Simulation summary

When MoN₂V (P6₃/mmc, No. 194) (+1.6% biaxial strain in the (0001) plane) is calculated with MACE-MPA-0 (machine-learned potential), the volume per atom is 9.6 Å^3/atom.